We ran r²SCAN+rVV10 on an unsupported (112) thin film of I41/amd anatase TiO2 with a thickness of 6 metal-atom layers (with 1 × (O replaced by 2 Cl) on each face per 29 Å² cell) (remark: not checked against measurements) and found that its interlayer separation Δz between cation planes 1 and 2 (plane 1 at the surface, two-face average) is 2.299 Å, its interlayer separation Δz between cation planes 2 and 3 (plane 1 at the surface, two-face average) is 2.337 Å and its interlayer separation Δz between cation planes 3 and 4 (plane 1 at the surface, two-face average) is 2.328 Å. When a slab model of the orthorhombic Pca21 HfO2 (010) surface (free-standing, 6 cation layers) (polar axis c, bare) is calculated with r²SCAN+rVV10 (remark: not checked against measurements), the interlayer separation Δz between cation planes 1 and 2 (plane 1 at the surface, two-face average) is 2.248 Å, the interlayer separation Δz between cation planes 2 and 3 (plane 1 at the surface, two-face average) is 2.692 Å and the interlayer separation Δz between cation planes 3 and 4 (plane 1 at the surface, two-face average) is 2.312 Å. We ran r²SCAN+rVV10 on a vacuum-separated ZrO2 (111) slab containing 5 cation planes and constructed from the cubic structure (space group Fm-3m) (at -3% biaxial strain, bare, held to its symmetry) (remark: not checked against measurements; keeps its phase only while its symmetry is held) and found that its interlayer separation Δz between cation planes 1 and 2 (plane 1 at the surface, two-face average) is 3.006 Å and its interlayer separation Δz between cation planes 2 and 3 (plane 1 at the surface, two-face average) is 3.055 Å. When a free-standing (111) film of 5 cation layers cut from monoclinic (P21/c) Hf0.5Zr0.5O2 (Hf and Zr in alternate planes, at +3% biaxial strain, bare) is calculated with r²SCAN+rVV10 (remark: not checked against measurements), the interlayer separation Δz between cation planes 1 and 2 (plane 1 at the surface, two-face average) is 2.747 Å and the interlayer separation Δz between cation planes 2 and 3 (plane 1 at the surface, two-face average) is 2.760 Å. We ran r²SCAN+rVV10 on an isolated slab of 12 cation layers cleaved from bulk α-Al2O3 (corundum, R-3c) along the (0001) plane (indexed on a 4.8 × 4.8 × 13.0 Å cell, bare) (remark: not checked against measurements) and found that its interlayer separation Δz between cation planes 1 and 2 (plane 1 at the surface, two-face average) is 1.718 Å, its interlayer separation Δz between cation planes 2 and 3 (plane 1 at the surface, two-face average) is 2.230 Å, its interlayer separation Δz between cation planes 3 and 4 (plane 1 at the surface, two-face average) is 2.175 Å, its interlayer separation Δz between cation planes 4 and 5 (plane 1 at the surface, two-face average) is 2.157 Å, its interlayer separation Δz between cation planes 5 and 6 (plane 1 at the surface, two-face average) is 2.162 Å and its interlayer separation Δz between cation planes 6 and 7 (plane 1 at the surface, two-face average) is 2.162 Å. When a (11-20) slab in vacuum with 10 cation layers cleaved from bulk wurtzite GaN (space group P6_3mc) (with 1 NH3 taken up on each face per 29 Å² cell) is calculated with r²SCAN+rVV10 (remark: not checked against measurements), the interlayer separation Δz between cation planes 1 and 2 (plane 1 at the surface, two-face average) is 1.497 Å, the interlayer separation Δz between cation planes 2 and 3 (plane 1 at the surface, two-face average) is 1.615 Å, the interlayer separation Δz between cation planes 3 and 4 (plane 1 at the surface, two-face average) is 1.584 Å, the interlayer separation Δz between cation planes 4 and 5 (plane 1 at the surface, two-face average) is 1.593 Å and the interlayer separation Δz between cation planes 5 and 6 (plane 1 at the surface, two-face average) is 1.589 Å. We ran r²SCAN+rVV10 on the 4-cation-layer rutile (P42/mnm) GeO2(100) slab in vacuum (bare) (remark: not checked against measurements) and found that its interlayer separation Δz between cation planes 1 and 2 (plane 1 at the surface, two-face average) is 2.201 Å and its interlayer separation Δz between cation planes 2 and 3 (plane 1 at the surface, two-face average) is 2.213 Å.